AlWO4 (P21/c, No. 14) by r²SCAN+U, Reuss's bound at 300 K => K_R (300 K, r2SCAN+U) 257.5 GPa
CuAl3O6 (C2, No. 5) by r²SCAN+U, Reuss's bound at 300 K => K_R (300 K, r2SCAN+U) 230.9 GPa
SrCa3Mn8O16 (Pm) by r²SCAN+U, Reuss's bound at 300 K => K_R (300 K, r2SCAN+U) 114.1 GPa